[scalar-relativistic Hartree-Fock] isolated S⁰–Pb⁰ atom pair, pair energy minus the sum of the isolated-atom energies, lowest state found (remark: not checked against measurements; lacks spin-orbit coupling, which matters here): E_int at R = 1 Å = 158.4 eV, E_int at R = 1.1 Å = 104.3 eV, E_int at R = 1.2 Å = 69.57 eV, E_int at R = 1.3 Å = 46.38 eV, E_int at R = 1.4 Å = 30.42 eV, E_int at R = 1.5 Å = 19.31 eV
[LAK on r2SCAN geometries] amorphous InGaZnO4 cooled from the melt at 270 K/ps, Zn atom (bonded to 5 O; to 4 O without the defect; 2.99 Å from the defect) at an O vacancy holding one H (charge +1; as H on metal; the missing O was bonded to 1 In and 2 Zn; nearest metals Zn at 1.8 Å, In at 2.2 Å, Zn at 2.3 Å, In at 2.8 Å and Ga at 3.1 Å) (remark: such values missed their lab check; a learned potential made the glass; includes a lasting rearrangement of the glass): zinc-67 quadrupolar coupling C_Q = -28.3 MHz